WTe2CrO12 (#25) / PET-MAD-S 1.6 (machine-learned potential) / highest zone-center phonon frequency of the computed cell: 1048 1/cm
Li2TaNbO6 (R3) / vdW-DF2 / highest zone-center phonon frequency of the computed cell: 841.1 1/cm / ΔH_mix relative to LiTaO3 (R3c) and LiNbO3 (R3c): 1.878 meV/atom
TaNbV2Se10 (Cm) / MACE-MPA-0+D3(BJ) (machine-learned potential) / highest zone-center phonon frequency of the computed cell: 338.5 1/cm
In4As3Sb (#121) / MACE-MPA-0 (machine-learned potential) / highest zone-center phonon frequency of the computed cell: 207.7 1/cm